## Y3Au3Ag3In2Ga (#44)
SevenNet-l3i5 (machine-learned potential) results
highest phonon frequency at q = 0 for the cell used in the calculation: 161.8 cm^-1

## GeSiCSn (#26), P dopant on a Si site, 1 in every 8 substituted
HSE results
DOS within ~0.4 eV of E_F: 0.109 states/eV per atom